First-principles data

We ran HSE06 ΔSCF on r2SCAN+rVV10 geometries on an O atom (bonded to H and C, and to Al of the surface) of intact adsorbed BuOH on amorphous Al2O3 with a surface OH density of 7.2 nm⁻² (adsorbate coverage of 0.90 per nm²) (remark: one small patch, and a learned potential made the glass; the surface is metastable, as it has a lower form) and found that its binding energy Eb of the oxygen 1s level with respect to the vacuum level of the surface without adsorbates (calibrated to one measured line) is 539.51 eV and its ΔEB(O 1s) relative to the substrate line is 3.51 eV. When a surface O atom (bonded to Si; accepting an H bond from N, accepting an H bond from O; 0.4 Å below the adsorbate-free surface's top heavy atom) beside reacted Zr(NEtMe)4 (turned into C12H34N4Zr (with H2 from the slab, on O)) on amorphous SiO2 with a surface OH density of 4.1 nm⁻² (adsorbate coverage of 0.69 per nm²) is calculated with HSE06 ΔSCF on r2SCAN+rVV10 geometries (remark: its lab check passed, but had no case like this; one small patch, and a learned potential made the glass; the surface is metastable, as it has a lower form; other products may be lower), the binding energy Eb of the oxygen 1s level with respect to the vacuum level of the surface without adsorbates (calibrated to one measured line) is 535.39 eV and the ΔEB(O 1s) relative to the substrate line is -2.78 eV.